We ran transition-state theory on RPBE//r2SCAN+rVV10 on the reaction SiH3Cl(g) → SiH2Cl* + H* (dissociative adsorption) at neighbouring atoms of two dimers in one row (bare Si and bare Si) on clean Si(001) 2×1 (A = 2.36 nm² per surface cell) (remark: r2SCAN+rVV10 missed its lab check on barriers; the path was followed in a higher electronic state) and found that its log₁₀ of the rate of crossing the barrier from the gas, per free site, in s⁻¹, at p = 1 Torr and T = 400 °C is -1.7, its log₁₀ of the rate of crossing the barrier from the gas, per free site, in s⁻¹, at p = 1 Torr and T = 600 °C is -0.8, its log₁₀ of the rate of crossing the barrier from the gas, per free site, in s⁻¹, at p = 1 Torr and T = 800 °C is -0.2 and its log₁₀ of the rate of crossing the barrier from the gas, per free site, in s⁻¹, at p = 1 Torr and T = 1000 °C is 0.3.